First-principles data

Task: estimate the DFT (r2SCAN) result for cubic ordered W0.75Mo0.25 (space group Pm-3m).
Answer: ρ 16.68 g/cm^3, average nearest-neighbor distance 2.835 angstrom, unit cell dimension a 4.010 angstrom and average distance from the Mo site to its 12 nearest neighbors 2.835 angstrom